Pd at the coincidence interface of Ir(111) with O-terminated α-quartz SiO2(0001) (most stable site, one solute atom per 0.83 nm², matched at 13:4 surface cells, rotated by 13.9°, SiO2 strained by -0.4% and -0.4%) was studied in r2SCAN (remark: an idealized interface, with no sites tried inside the SiO2; the partner has distorted), where its minimum Pd-Ir distance from the solute equals 2.72 Å, its minimum Pd-O distance from the solute equals 2.94 Å, its minimum Pd-Si distance from the solute equals 3.38 Å, its Bader charge on the Pd solute atom equals 0.11 e and its Voronoi atomic volume of segregated Pd equals 16.8 Å³.